Relaxed structures from a DFT study of an O vacancy near the interface of orthorhombic Hf0.5Zr0.5O2(100) on amorphous Al2O3

They can include metastable forms and reference structures, such as a clean host or a free molecule. Learned potentials proposed many of the starting structures, and made any amorphous part.

A periodic cell (Al108Hf50O361Zr50, charge -2), relaxed in HSE06:
569
Lattice="11.3553 11.343 0 -11.2586 11.343 0 0 0 24.4208" pbc="T T T"
O -7.697 8.177 0.118
O 3.606 8.217 0.096
O 7.543 8.638 0.083
O -3.777 8.673 0.095
O -6.821 10.771 0.094
O -5.057 12.95 0.113
O 6.274 12.965 0.098
O -4.15 15.322 0.071
O 7.179 15.337 0.059
O 1.379 3.393 0.172
O -2.669 6.118 0.178
O 4.461 10.819 0.153
O 1.452 14.693 0.229
O -6.575 15.816 0.215
O 4.763 15.859 0.217
O -2.623 17.435 0.177
O -1.244 10.049 0.402
O -1.182 21.394 0.399
O -0.161 6.468 0.496
O 1.723 10.904 0.547
O -9.496 10.993 0.509
O -2.319 13.526 0.461
O 9.015 13.54 0.478
O -0.111 17.776 0.502
Zr 6.362 11.139 0.941
Zr -4.899 11.127 0.967
Zr 4.098 6.423 1.055
Zr -9.356 12.988 1.145
Zr 4.199 17.735 1.055
Zr -2.427 4.272 1.161
Zr 2.019 12.874 1.209
Zr -2.391 15.586 1.167
Zr -0.158 19.611 1.239
Zr -0.097 8.263 1.342
Hf 1.09 5.092 1.406
Hf 1.135 16.362 1.426
Hf -3.728 7.244 1.518
Hf -8.065 9.741 1.466
Hf -1.392 11.954 1.521
Hf -5.733 14.416 1.466
Hf 5.606 14.433 1.462
Hf -3.733 18.529 1.497
Hf 3.135 9.661 1.573
Hf 9.896 11.947 1.551
O -7.491 13.164 1.804
O 3.901 13.313 1.789
O 8.133 10.945 1.942
O -3.161 10.95 1.976
O -0.647 4.089 2.085
O -0.618 15.418 2.095
O 1.578 19.976 2.076
O 5.939 6.081 2.192
O -5.364 6.217 2.233
O -1.861 7.955 2.447
O 0.378 12.575 2.402
O -1.829 19.267 2.404
O 0.401 1.135 2.483
O 2.792 5.597 2.529
O -6.231 10.227 2.468
O 5.007 10.242 2.534
O 2.845 16.994 2.521
O 3.975 7.898 2.624
O -3.956 14.754 2.566
O 7.378 14.786 2.575
O -7.456 8.015 2.736
O -5.215 12.562 2.712
O 6.134 12.58 2.696
O 1.613 3.391 2.791
O -2.929 5.694 2.8
O 1.673 14.754 2.839
O -2.897 17.015 2.804
O -0.717 10.294 2.85
O 2.614 11.415 2.891
O -0.745 21.653 2.896
O 0.34 6.568 3.008
O 7.052 8.546 3.063
O -4.203 8.569 3.118
O -8.67 10.961 3.116
O 0.42 17.804 3.074
O -1.895 13.117 3.194
O 9.444 13.133 3.192
O -6.387 15.262 3.245
O 4.957 15.347 3.229
Zr 2.126 7.539 3.664
Zr 8.739 9.637 3.675
Zr -2.475 9.682 3.715
Zr -6.925 11.997 3.726
Zr 4.415 12.045 3.684
Zr -0.167 2.899 3.773
Zr -0.115 14.179 3.78
Zr 2.157 18.782 3.78
Zr -4.703 5.157 3.865
Zr -4.688 16.473 3.862
Hf 0.956 10.675 3.993
Hf 3.051 4.117 4.118
Hf -1.418 6.412 4.075
Hf -5.974 8.667 4.086
Hf 5.261 8.701 4.074
Hf -10.522 10.898 4.1
Hf -3.708 13.189 4.069
Hf 7.621 13.215 4.083
Hf 3.135 15.444 4.12
Hf -1.374 17.701 4.07
O -3.588 11.12 4.639
O 7.752 11.136 4.627
O -8.081 13.374 4.641
O -1.295 4.353 4.651
O -5.851 6.638 4.71
O 5.458 6.626 4.689
O 0.804 8.741 4.671
O 3.312 13.425 4.681
O -1.231 15.682 4.673
O 1.007 20.212 4.655
O 0.153 1.291 5.122
O 2.409 5.849 5.143
O -2.123 8.111 5.112
O -6.618 10.405 5.118
O 4.693 10.456 5.135
O 0.242 12.602 5.102
O 2.464 17.182 5.122
O -2.038 19.448 5.071
O -4.311 14.878 5.189
O 7 14.904 5.187
O 1.309 3.556 5.408
O -3.211 5.845 5.385
O -7.751 8.137 5.386
O 3.594 8.144 5.376
O -0.955 10.351 5.425
O -5.454 12.648 5.383
O 5.903 12.669 5.379
O 1.381 14.889 5.431
O -3.152 17.175 5.384
O -0.848 21.717 5.473
O -0.235 6.544 5.837
O -4.702 8.869 5.822
O 6.639 8.886 5.769
O 2.124 11.048 5.755
O -9.211 11.103 5.833
O -2.388 13.38 5.812
O 8.914 13.393 5.821
O -6.904 15.654 5.842
O -0.118 17.922 5.805
O 4.417 15.681 5.856
Zr -2.547 4.105 6.404
Zr 4.216 6.373 6.375
Zr -0.316 8.628 6.414
Zr -4.791 10.908 6.389
Zr 6.516 10.916 6.372
Zr -9.303 13.137 6.396
Zr 1.996 13.106 6.352
Zr -2.5 15.427 6.396
Zr 4.28 17.726 6.405
Zr -0.247 19.973 6.399
Hf 0.979 5.166 6.705
Hf -3.549 7.434 6.712
Hf -8.047 9.71 6.738
Hf 3.285 9.698 6.732
Hf -1.24 11.949 6.669
Hf 10.032 11.965 6.723
Hf -5.76 14.227 6.739
Hf 5.539 14.23 6.738
Hf 1.017 16.486 6.719
Hf -3.507 18.774 6.69
O -0.721 3.994 7.308
O -5.231 6.283 7.269
O 6.077 6.277 7.252
O 1.542 8.603 7.297
O -2.989 10.84 7.317
O 8.316 10.843 7.319
O -7.476 13.074 7.311
O 3.832 13.062 7.309
O -0.676 15.35 7.315
O 1.581 19.953 7.31
O 0.457 1.12 7.731
O 2.744 5.676 7.724
O 0.521 12.449 7.716
O 2.78 17.022 7.708
O -1.741 19.304 7.749
O -1.799 7.96 7.784
O -6.261 10.22 7.801
O 5.069 10.211 7.802
O -3.99 14.761 7.754
O 7.312 14.768 7.753
O -2.857 5.68 7.991
O -7.41 7.969 8.011
O 3.904 7.967 8.001
O -0.656 10.21 8.028
O -5.113 12.505 8.043
O 6.195 12.509 8.043
O -2.809 17.023 7.987
O 1.618 3.399 8.05
O 1.659 14.74 8.063
O -0.617 21.551 8.052
O 7.173 8.526 8.445
O 0.434 17.658 8.449
O 0.389 6.316 8.451
O -4.139 8.541 8.461
O -8.613 10.828 8.504
O 2.699 10.825 8.481
O -1.837 13.121 8.47
O 9.461 13.126 8.486
O -6.346 15.331 8.494
O 4.956 15.332 8.5
Zr -0.191 2.876 9.036
Zr -4.677 5.164 9.008
Zr 2.13 7.393 8.996
Zr -6.865 11.936 9.042
Zr 4.443 11.934 9.032
Zr -0.146 14.207 9.035
Zr -4.627 16.51 8.998
Zr 2.173 18.732 9.006
Zr -2.454 9.726 9.068
Zr 8.845 9.715 9.072
Hf -1.419 6.402 9.348
Hf -10.478 10.82 9.296
Hf 0.836 10.819 9.283
Hf -1.373 17.737 9.341
Hf 3.105 4.02 9.355
Hf -5.919 8.584 9.405
Hf 5.392 8.582 9.397
Hf -3.633 13.199 9.4
Hf 7.661 13.202 9.411
Hf 3.148 15.349 9.361
O -5.92 6.544 9.838
O 5.389 6.543 9.832
O 0.95 8.819 9.925
O -8.046 13.325 9.949
O 1.002 20.162 9.933
O -1.22 4.377 10.002
O -3.579 11.18 9.984
O 7.731 11.18 9.981
O 3.268 13.319 9.955
O -1.164 15.718 10.004
O 2.459 5.742 10.245
O 2.51 17.081 10.24
O 0.208 1.198 10.299
O 0.268 12.537 10.289
O -4.207 14.938 10.332
O 7.094 14.941 10.339
O -2.001 8.128 10.421
O -1.947 19.463 10.41
O -3.231 5.891 10.547
O -6.555 10.342 10.517
O 4.756 10.339 10.513
O -3.182 17.233 10.545
O -0.986 10.442 10.628
O 10.319 10.436 10.64
O 1.318 3.488 10.715
O -7.773 8.067 10.673
O 3.538 8.068 10.666
O -5.51 12.698 10.72
O 5.802 12.698 10.721
O 1.371 14.826 10.726
O -4.525 8.903 11.019
O 6.796 8.904 11.004
O -0.177 6.624 11.178
O -9.184 10.934 11.203
O 2.129 10.928 11.192
O -2.347 13.374 11.159
O 8.95 13.375 11.168
O -6.882 15.589 11.236
O 4.422 15.586 11.243
O -0.127 17.965 11.178
Zr -9.377 12.911 11.521
Zr 1.932 12.905 11.522
Zr -2.674 4.163 11.648
Zr 4.108 6.285 11.635
Zr -0.24 8.763 11.642
Zr -2.626 15.506 11.643
Zr 4.154 17.625 11.638
Zr -0.191 20.102 11.646
Zr -4.784 10.867 11.695
Zr 6.525 10.866 11.694
Hf 0.805 5.065 11.879
Hf 0.848 16.402 11.883
Hf -3.429 7.42 11.959
Hf -3.378 18.762 11.957
Hf -7.912 9.545 12.12
Hf 3.398 9.545 12.114
Hf -1.242 11.959 12.167
Hf 10.066 11.96 12.167
Hf -5.934 14.074 12.22
Hf 5.371 14.072 12.225
O -5.402 6.841 12.348
O 5.908 6.849 12.342
O -0.847 4.135 12.655
O 2.355 5.935 12.732
O -2.86 10.688 12.71
O 8.446 10.691 12.711
O -0.804 15.475 12.661
O 2.398 17.279 12.73
O 1.508 8.541 12.792
O -7.847 13.327 12.769
O 3.459 13.322 12.775
O 1.555 19.885 12.797
O 0.391 1.651 12.924
O 0.439 12.991 12.921
O -4.156 14.723 12.959
O 7.146 14.726 12.962
O -2.99 5.708 13.099
O -1.628 8.089 13.124
O -0.183 10.358 13.109
O -2.942 17.051 13.098
O -1.578 19.431 13.125
O -0.138 21.7 13.116
O -6.101 9.793 13.198
O 5.21 9.793 13.192
O -5.157 12.252 13.211
O 6.15 12.251 13.212
O -7.489 7.706 13.44
O 3.82 7.708 13.436
O -3.915 8.255 13.832
O 7.394 8.262 13.826
O -1.872 1.981 13.903
Al -0.336 2.989 13.941
O 1.368 3.881 13.915
Al -5.676 7.804 13.894
Al 5.634 7.808 13.891
O -8.435 10.439 13.91
O 2.874 10.44 13.906
O -1.823 13.317 13.901
Al -0.287 14.327 13.943
O 1.414 15.223 13.914
Al 2.112 7.168 14.048
Al -2.629 9.507 14.074
Al 8.68 9.511 14.074
Al 2.159 18.507 14.051
Al 2.884 2.902 14.197
Al 1.203 9.914 14.194
Al 2.928 14.242 14.201
O -6.852 15.141 14.152
O 4.451 15.136 14.16
Al 1.249 21.255 14.196
Al -3.333 14.067 14.353
Al 7.97 14.069 14.354
O 0.311 6.38 14.474
O 0.357 17.718 14.479
Al -3.624 5.737 14.746
Al -1.134 7.355 14.734
Al -3.571 17.074 14.747
Al -1.085 18.699 14.736
O -5.377 6.075 14.799
O 5.936 6.078 14.794
Al -4.859 11.662 14.836
Al 6.45 11.662 14.837
Al -7.089 9.94 15.011
Al 4.217 9.943 15.011
Al 4.474 5.178 15.204
Al 4.517 16.518 15.211
O 1.589 8.428 15.292
O -3.53 10.539 15.261
O 7.781 10.542 15.265
O 1.635 19.767 15.296
O -3.205 4.134 15.414
Al 0.966 4.97 15.402
O 2.758 5.824 15.356
O -1.269 9.05 15.395
O -3.146 15.473 15.415
Al 1.014 16.308 15.407
O 2.803 17.162 15.357
O -1.22 20.394 15.399
O -6.03 8.518 15.5
O 5.278 8.52 15.498
O -4.241 13.139 15.485
O 7.062 13.141 15.486
O -0.498 3.871 15.589
O -10.531 10.969 15.642
O 0.774 10.969 15.64
O -8.933 13.442 15.556
O 2.358 13.446 15.561
O -0.447 15.204 15.595
O -2.39 6.602 15.732
O -2.344 17.949 15.732
O -6.241 11.315 15.809
O 5.067 11.318 15.808
O -8.059 9.922 16.535
O 3.247 9.929 16.534
Al -9.612 12.24 16.516
Al 1.68 12.245 16.524
Al -0.292 9.955 16.588
Al -0.24 21.298 16.59
Al -1.932 3.976 16.661
Al -1.879 15.303 16.671
O 4.442 4.902 16.958
Al -5.189 8.142 17.009
Al 6.12 8.144 17.009
Al 2.211 8.639 16.953
Al -3.098 10.291 16.955
Al 8.211 10.295 16.959
O 4.486 16.239 16.966
Al 2.262 19.975 16.956
O 1.167 5.234 17.223
Al -3.924 13.323 17.181
Al 7.384 13.327 17.181
O 1.215 16.573 17.231
O -2.222 2.316 17.289
O -3.454 8.619 17.33
O 7.855 8.623 17.334
O -2.176 13.649 17.309
O -4.661 6.453 17.437
O -1.499 10.881 17.437
O 9.813 10.887 17.441
O -4.608 17.798 17.436
Al 2.919 5.666 17.483
Al -6.966 10.996 17.498
Al 4.337 11.003 17.498
Al 2.965 17 17.503
Al -2.75 6.874 17.679
O -3.966 11.628 17.742
Al -2.699 18.215 17.674
O 0.457 1.362 17.764
O 3.09 7.384 17.778
O 0.717 9.164 17.814
O 7.351 11.635 17.75
O 0.492 12.696 17.778
O 3.14 18.719 17.785
O 0.768 20.507 17.815
O -5.959 9.417 17.942
O 5.347 9.421 17.937
O -8.476 11.969 17.855
O 2.826 11.976 17.855
O -4.81 14.571 17.853
O 6.496 14.567 17.865
Al -5.322 16.198 17.914
Al 5.985 16.197 17.916
O -2.31 5.074 17.986
O -2.25 16.416 17.987
Al 10.146 12.519 18.236
O -0.976 7.149 18.259
Al -1.175 12.499 18.273
O -0.93 18.497 18.261
Al 0.213 5.852 18.596
Al 0.256 17.195 18.599
O -6.203 11.655 19.002
O 5.104 11.659 19.002
Al -9.625 12.415 19.178
Al 1.68 12.421 19.183
O 3.103 5.339 19.302
Al 0.042 8.334 19.314
O 3.151 16.68 19.325
Al 0.091 19.679 19.314
O 1.214 6.999 19.486
Al -4.377 11.458 19.455
Al 6.93 11.457 19.462
O 1.262 18.341 19.487
Al -6.303 9.213 19.629
Al 5 9.211 19.623
O 1.672 2.832 19.744
O -3.319 6.801 19.718
O -5.402 16.269 19.681
O 5.909 16.272 19.682
O -3.272 18.138 19.727
O -1.112 2.111 19.784
O -0.453 4.727 19.773
Al 3.055 7.241 19.772
O -1.056 13.473 19.8
O 1.724 14.181 19.752
O -0.402 16.08 19.788
Al 3.103 18.581 19.78
O -6.309 7.473 19.872
O 4.999 7.471 19.864
O -8.081 9.193 19.855
O 3.223 9.197 19.852
Al -2.264 5.133 19.961
O -10.786 11.173 19.991
O 0.522 11.173 19.993
O -2.453 11.535 19.963
O 8.827 11.519 20.005
Al -2.213 16.479 19.966
O -1.481 8.899 20.131
O -1.428 20.239 20.146
Al 3.047 3.873 20.245
O -3.19 3.694 20.308
Al -4.991 6.453 20.345
O -6.813 14.171 20.347
O -3.146 15.048 20.313
Al 3.094 15.214 20.276
Al 0.083 3.197 20.42
Al 6.31 6.447 20.351
O -4.893 10.035 20.362
O 6.409 10.029 20.355
O -4.442 12.974 20.356
O 6.856 12.973 20.369
O 4.496 14.171 20.359
Al 0.142 14.551 20.438
O -8.505 11.875 20.506
O 2.802 11.877 20.507
Al -6.829 12.415 20.452
Al 4.479 12.414 20.457
Al -4.986 14.719 20.511
Al 6.323 14.72 20.503
Al -2.659 13.331 20.638
Al 8.645 13.318 20.642
Al -1.062 10.576 20.672
Al 10.24 10.583 20.676
Al -9.254 10.23 20.759
Al 2.05 10.233 20.763
O 0.82 8.93 20.992
O 0.872 20.273 20.982
Al -2.394 7.693 21.163
Al -2.349 19.033 21.162
O -1.994 5.975 21.566
O -1.939 17.326 21.576
O 3.039 7.171 21.794
O 3.084 18.505 21.814
O 2.501 4.289 21.926
O -3.573 8.716 22.033
O 7.735 8.71 22.029
O -6.27 11.637 21.969
O 5.038 11.628 21.973
O 2.555 15.612 21.97
O 0.215 2.759 22.128
O -4.879 6.262 22.079
Al -4.987 10.3 22.122
Al 6.32 10.291 22.112
O 0.274 14.107 22.142
O -4.845 17.591 22.086
O -5.012 14.856 22.31
O 6.302 14.874 22.304
O 0.465 6.345 22.429
Al 0.267 8.102 22.438
O -8.527 10.091 22.424
O 2.772 10.092 22.428
O -1.029 10.525 22.418
O 10.278 10.554 22.425
O -2.521 13.404 22.398
O 8.794 13.408 22.405
O 0.518 17.688 22.442
Al 0.317 19.444 22.421
O -6.017 8.892 22.549
O 5.29 8.892 22.542
Al 2.125 5.901 22.629
Al 2.175 17.231 22.661
Al -7.717 8.548 22.812
Al 3.587 8.554 22.806
Al 1.789 2.985 22.928
O -1.454 7.968 22.86
O -1.397 19.318 22.895
Al 1.835 14.296 22.981
Al -4.716 7.787 23.114
Al 6.582 7.776 23.113
Al -7.627 11.48 23.121
Al 3.692 11.459 23.134
Al -1.247 6.005 23.3
Al -1.197 17.324 23.308
Al -1.12 2.473 23.432
Al -2.459 9.565 23.436
Al 8.833 9.562 23.429
O -3.888 10.868 23.408
O 7.406 10.852 23.413
O -8.534 12.945 23.39
O 2.76 12.896 23.428
Al -3.932 13.842 23.444
Al -1.074 13.799 23.421
Al 7.378 13.862 23.428
Al -5.223 16.32 23.431
Al 6.116 16.344 23.416
O -1.269 4.229 23.784
O -1.22 15.552 23.788
O 0.854 20.268 23.844
Al 0.28 22.005 23.842
O 0.795 8.879 23.892
Al 0.21 10.632 23.854
O -0.19 1.082 24.24
O -0.164 12.402 24.194
O 2.425 5.807 24.344
O -5.391 6.696 24.33
O 5.894 6.694 24.334
O 2.477 17.161 24.382
